{"formula": "wurtzite GaN", "sg": "P6₃mc", "case": "Fe-Si pair (FeGa–SiGa), charge 0, C1 symmetry, local vibrational mode: the highest of 8, mainly a stretch of N-Si", "xc": "RPBE at r2SCAN's lattice", "mode frequency (harmonic) [cm^-1]": 827}
{"formula": "outward diffusion of O at the Ni/Si-terminated NiSi(010) surface", "case": "axes b < a < c, the most weakly bound atom of an adsorbed layer of 10.4 O atoms/nm² (6 per cell), with the others left on the surface, from its most stable site 2.15 to 4.3 Å deep to that up to 2.15 Å deep", "xc": "RPBE + harmonic transition-state theory on rescaled rev-vdW-DF2 geometries and vibrations", "remark": "not checked against measurements", "log10 of the rate coefficient in 1/s at 200 °C": 10.0, "log10 of the rate coefficient in 1/s at 300 °C": 10.6, "log10 of the rate coefficient in 1/s at 400 °C": 10.9}
{"formula": "ZrO₂(1̄11) (monoclinic, fluorinated surface, 18.0 F/nm²)", "case": "ligand transfer F* + SiCl(CH3)3 → Cl* + SiF(CH3)3, which hands Cl to a top Zr atom (originally bonded to 5 F and 3 O), 1.33 nm² supercell", "xc": "ωB97M-V//r2SCAN+rVV10", "remark": "r2SCAN+rVV10 missed its lab check on barriers; a lower path may exist; the starting site has a lower form; the surface is metastable, as it has a lower form", "energy barrier from the adsorbed state [eV]": 1.11, "transition-state energy vs. reactants at infinite separation [eV]": 0.44, "transition-state energy relative to the adsorbed products [eV]": 1.10}
{"formula": "non-crystalline In–Ga–Zn oxide with [In]:[Ga]:[Zn] = 1:2:1", "case": "Zn atom (bonded to 3 O and 1 H; to 4 O without the defect; 1.77 Å from the defect) at interstitial H (charge -1; as H on metal; nearest metals Zn at 1.6 Å, Zn at 1.8 Å, Zn at 2.9 Å, In at 3.3 Å and Ga at 3.5 Å)", "xc": "LAK on r2SCAN geometries", "remark": "such values missed their lab check; a learned potential made the glass; usually not the lowest form at this charge; includes a lasting rearrangement of the glass", "⁶⁷Zn NQCC (C_Q) [MHz]": 20.2}
{"formula": "MgO", "sg": "Fm-3m", "case": "B on Mg's site next to Li on Mg's site, charge -1, spin 1/2, about Cs symmetry, nucleus: Li with 6 O at 2.06 to 2.18 Å and 1 B at 2.50 Å, part of the defect, 2.5 Å from the atom with the most spin", "xc": "DFT-HSE06", "isotropic HFCC of ⁷Li [MHz]": 3.10, "anisotropic ⁷Li hyperfine constant b (A∥ = a + 2b) [MHz]": 0.87, "CQ(⁷Li) [MHz]": 0.02, "local spin population from Voronoi analysis [electrons]": 0.004}
{"formula": "quartz (SiO₂)", "sg": "P3₂21", "case": "Al-K pair (Al_Si–Kᵢ), charge +1, spin 1/2, about C1 symmetry, nucleus: O with 2 Si at 1.61 to 1.62 Å, 2.56 Å from the atom with the most spin", "xc": "DFT-HSE06", "remark": "HSE06, which gave the structure, may spread the hole too far", "oxygen-17 hyperfine interaction tensor eigenvalue closest to zero [MHz]": -2.46, "¹⁷O principal hyperfine coupling constant (middle by magnitude) [MHz]": -2.50, "principal component of A(¹⁷O) with the largest absolute value [MHz]": -30.5, "core-polarization contribution to the ¹⁷O isotropic hyperfine coupling constant [MHz]": 7.52}
{"formula": "ordered Mg₀.₂₅Zn₀.₇₅Se", "sg": "P4̄3m", "case": "Ir-for-Mg substitution (IrMg), atomically ordered alloy", "xc": "DFT-HSE06", "lowest stable defect charge state [e]": -1}
{"formula": "non-crystalline In–Ga–Zn oxide with [In]:[Ga]:[Zn] = 1:1:2", "case": "In atom (bonded to 5 O; to 6 O without the defect; 2.31 Å from the defect) at an O vacancy (charge +2; the missing O was bonded to 2 In and 2 Zn; nearest metals Zn at 2.3 Å, In at 2.3 Å, In at 2.4 Å, Zn at 2.9 Å and Zn at 3.2 Å)", "xc": "DFT-r2SCAN", "remark": "not checked against measurements; a learned potential made the glass; includes a lasting rearrangement of the glass; without the cell's charged background, about 0.2 eV higher per unit of positive charge; with the core hole its sign may differ", "initial-state indium 1s core-electron binding energy minus its mean value in the film without defects [eV]": 0.37, "initial-state contribution to the In 1s binding energy shift, referenced to the same atom with no defect present [eV]": 0.68}
{"formula": "NH₂NH(ads) on Ru(101̄5) at a preadsorbed DMBD coverage of 1.2 nm⁻²", "case": "1.69 nm² cell, dmbd: 2,3-dimethylbutadiene", "xc": "optB88-vdW//rev-vdW-DF2", "remark": "the same calculation in rev-vdW-DF2 missed its lab check on clean surfaces; the clean surface was searched harder than the layer; the clean surface's cell may differ in width", "adsorption energy relative to that on the clean surface (positive = destabilized) [eV]": 0.20}
{"formula": "adatom of vanadium on free-standing monolayer 2H-WS2", "xc": "dielectric-dependent range-separated hybrid r2SCAN", "remark": "a charge is only barely stable", "stable charge state at midgap Fermi level [e]": 1, "upper end of the range of stable charges [e]": 2, "lowest thermodynamically stable charge state [e]": 0.00}
{"formula": "low-k OSG Si-C scission by F⁻(aq) with NH₄⁺(aq) (cluster model Si(OH)F₂-CH₃)", "case": "microsolvated by 3 additional H2O, c(preassociated etchant) = 1 mol/L, associative path", "xc": "B3LYP-D4/C-PCM", "remark": "this method missed its lab check", "free energy difference at 25 °C between the two points that fix the ωB97M-V barrier (upper minus lower) [kJ mol⁻¹]": 178.2}
{"formula": "hydroxylated (1̄11) face of monoclinic-phase HfO₂ with singly coordinated OH at 2.3 nm⁻² and bridging OH at 2.3 nm⁻²", "case": "loss peak (mostly the O-H stretch of hydrogen-bonded OH bonded to two Hf) in the infrared difference spectrum (after less before, reacting groups only, field normal to the surface, 20 cm-1 line width) of the step O-H* + AlMe3 → O-AlMe2* + CH4, 1.3 nm² surface cell", "xc": "r2SCAN+rVV10", "remark": "such values missed their lab check in r2SCAN+rVV10; the product may have lower forms", "harmonic normal-mode frequency [cm^-1]": 3112}